DFT results

formula; symmetry; case; theory; long-time d-shell moment in the paramagnet (maximum over sites) [μ_B]; largest unscreened (instantaneous) d-shell local moment [μ_B]
Fe2O5; C2/m, monoclinic; cell parameters taken from Ru2O5; PBEsol+DMFT; 2.847; 3.158